When the HgCd₄S₅ (132) surface (I4̄, No. 82) is calculated with r2SCAN+rVV10, the surface energy γ is 0.54 J/m^2.

We ran DFT (r2SCAN) on the Ba₃GaO₅ (100) surface (I4/mcm, No. 140) and found that its surface energy γ is 0.55 J/m^2.

We ran DFT (r2SCAN) on the InAlN₂ (010) surface (Pmc2₁, No. 26) and found that its surface energy γ is 1.71 J/m^2.

We ran DFT (r2SCAN) on the (010) surface of Mn2FeSn3 (Cmmm) and found that its surface energy γ is 1.10 J/m^2.

When the sodalite-type tetracalcium trialuminate (211) surface is calculated with DFT (r2SCAN) (remark: may be polar), the surface energy γ is 1.79 J/m^2.

When the A15 Ti₃Ir (310) surface (Pm3̄n, No. 223) is calculated with DFT (r2SCAN), the surface energy γ is 2.29 J/m^2.

When the trigonal lithium niobate (022̄1) surface is calculated with DFT (r2SCAN), the surface energy γ is 1.17 J/m^2.

When the α-strontium metasilicate (101̄) surface (C2/c, No. 15) is calculated with DFT (r2SCAN), the surface energy γ is 0.73 J/m^2.

When the Pb₂TiO(SeO₃)₂ClF (102̄) surface (P2₁, No. 4) is calculated with r2SCAN+rVV10, the surface energy γ is 0.46 J/m^2.

When the Zn₂GeS₄ (001) surface (I4̄, No. 82) is calculated with DFT (r2SCAN), the surface energy γ is 0.61 J/m^2.

When the LiFe₆Ge₆ (101̄1) surface (P6/mmm, No. 191) is calculated with DFT (r2SCAN), the surface energy γ is 1.44 J/m^2.

When the LiCaBi (331) surface (F4̄3m, No. 216) is calculated with DFT (r2SCAN), the surface energy γ is 0.51 J/m^2.

When the Mn₃Co₄Al (112) surface (I4/mmm, No. 139) is calculated with DFT (r2SCAN), the surface energy γ is 2.32 J/m^2.

When the orthorhombic barium disilicide (100) surface (Pnma, No. 62) is calculated with DFT (r2SCAN), the surface energy γ is 0.53 J/m^2.

When the SrCaPb₆ (100) surface (P4/mmm, No. 123) is calculated with DFT (r2SCAN), the surface energy γ is 0.48 J/m^2.

When the (113) surface of TaFePd6 (P4/mmm) is calculated with DFT (r2SCAN), the surface energy γ is 1.84 J/m^2.

When the CaAs₂ (100) surface (Pna2₁, No. 33) is calculated with DFT (r2SCAN), the surface energy γ is 0.35 J/m^2.

When the (100) facet of F (fluorine) (Cmce, No. 64) (another cut) is calculated with r2SCAN+rVV10, the surface energy γ is 0.13 J/m^2.

When the (010) surface of VCoB3 (Cmcm) (no spin) is calculated with DFT (r2SCAN), the surface energy γ is 2.73 J/m^2.

When the (100) surface of Pd9Si2 (Pnma) is calculated with DFT (r2SCAN), the surface energy γ is 1.47 J/m^2.

We ran r2SCAN+rVV10 on the (111) facet of P₂O₃F₄ (pyrophosphoryl fluoride) (Pcca, No. 54) and found that its surface energy γ is 0.15 J/m^2.

We ran r2SCAN+U on the (100) facet of Ni₂TiO₄ (nickel orthotitanate) (Fd3̄m, No. 227) (remark: may be polar) and found that its surface energy γ is 2.22 J/m^2.

When the BaAl₄Se₇ (010) surface (Pc, No. 7) is calculated with DFT (r2SCAN), the surface energy γ is 0.49 J/m^2.

When the Pt₃Si (101) surface (Pnma, No. 62) is calculated with DFT (r2SCAN), the surface energy γ is 1.65 J/m^2.

When the Mn₂Fe₃Cr(PO₄)₆ (1̄11) surface (P1, No. 1) is calculated with DFT (r2SCAN) (remark: may be polar), the surface energy γ is 1.08 J/m^2.

When the Cd₃Te₂Se (011̄3) surface (P3m1, No. 156) is calculated with r2SCAN+rVV10, the surface energy γ is 0.43 J/m^2.

When the (100) facet of diamond (carbon) is calculated with r2SCAN+rVV10, the surface energy γ is 5.55 J/m^2. Measurements on C (diamond, Fd-3m) find a surface energy of 5 J/m² (freshly cleaved, rounded value).

We ran r2SCAN+U on the rhombohedral perovskite LaCuO₃ (101̄7) surface (remark: may be polar) and found that its surface energy γ is 1.38 J/m^2.

We ran DFT (r2SCAN) on the Th₃Bi₂N₂ (001) surface (C2/m, No. 12) and found that its surface energy γ is 0.61 J/m^2.

We ran DFT (r2SCAN) on the CaTb₃Mn₄O₁₂ (001) surface (Pm, No. 6) and found that its surface energy γ is 1.23 J/m^2.

We ran DFT (r2SCAN) on the TcNi₇ (331) surface (Fm3̄m, No. 225) and found that its surface energy γ is 2.43 J/m^2.

We ran r2SCAN+rVV10 on the Ga₂SbP (110) surface (I4̄2d, No. 122) and found that its surface energy γ is 0.82 J/m^2.